Calculated properties

TASK predicts that Te substituting for Se (3-fold site) in TiSe5 (Cmcm) (3.33% Te) has a calculated highest occupied to lowest unoccupied eigenvalue gap of 0.000 eV.
r²SCAN+D3(BJ)-ATM predicts that Ag_V^× in VAgAl2 (P4/mmm) (pure-element reservoirs, 32-atom supercell) has a defect formation enthalpy ΔHf of 1.14 eV.
HSE06 gives Zr_Bi^× in Zr6RuBi2 (P31m) (27-atom simulation cell) a density of states within about 0.4 eV of the Fermi energy of 0.727 states/eV per atom.
HSE06 predicts that Sc_Ti in TiSiC2 (Pmc21) (substituted fraction x = 1/8) (remark: doubtful: it includes the strain energy of another functional's geometry) has a ΔE_sub of 1.21 eV.
r2SCAN predicts that Rb3TaSe3Te (Cmc21) has a directionally averaged hole effective mass (harmonic mean) of 1.272 m_0.
PBEsol predicts that MoRuGe(11-20) (P-6m2) (6.3 Å thin film) has a γ_surf of 2.46 J m⁻².
vdW-DF2 gives La3Ni2N3SbP (Cmcm) (remark: doubtful: it includes the strain energy of another functional's geometry) an energy relative to the composition-weighted average of La3Ni2N3P2 and La3Ni2N3Sb2 in their I4/mmm forms of 12.91 meV/atom.
HSE06 gives Bi_In^× in RbInBiH (R3m) (pure-element reservoirs, 32-atom supercell) (remark: doubtful: it includes the strain energy of another functional's geometry) a defect formation enthalpy ΔHf of 1.39 eV.
PBEsol predicts that MnNi3Te3Se (R3m) has a density of states within about 0.4 eV of the Fermi energy of 0.686 states/eV per atom.
r2SCAN predicts that PtPd4Bi(100) (C2/m) (9.3 Å thin film) has a γ_surf of 1.08 J m⁻².
PBEsol gives Nb8Au (I4/mmm) a density of states within about 0.2 eV of the Fermi energy of 0.858 states/eV per atom.
HSE06 predicts that the (100) surface of Hf2Ta3VC6 (C2/m) (14.1 Å film) has a density of states within about 0.2 eV of the Fermi energy of 0.248 states/eV per atom.
HSE12s gives LuScPd2 (Immm) a density of states within about 0.4 eV of the Fermi energy of 0.506 states/eV per atom.
PBEsol gives V_Ni^× (site 1 of 3) in Mg2LaNi9 (R-3m) (pure-element reservoirs, 36-atom supercell) a defect formation enthalpy ΔHf of 1.70 eV.
r²SCAN+D3(BJ)-ATM predicts that double perovskite Ca2ScOsO6 (remark: not the ground state) has a net spin moment of 0.30 Bohr magnetons per atom.
PBEsol predicts that CsRb2ScF6 (Fm-3m) has an atomic volume of 21.4 Å³ per atom.